bare Ru(0001), surface Ru atom (bonded to 9 Ru, and to N of the adsorbate; 0.1 Å above the adsorbate-free surface's top heavy atom) beside the adsorbed product of the step NH3 → NH2* + H* (NH3 dissociates at a bond to H), coverage 0.99 per nm² | RPBE ΔSCF on r2SCAN+rVV10 geometries (remark: the product may have lower forms) | Ru 3d5/2 core-electron binding energy (CEBE) from EF on a scale anchored to one measured line: 279.87 eV | Ru 3d5/2 relative binding energy (substrate line set to zero): -0.13 eV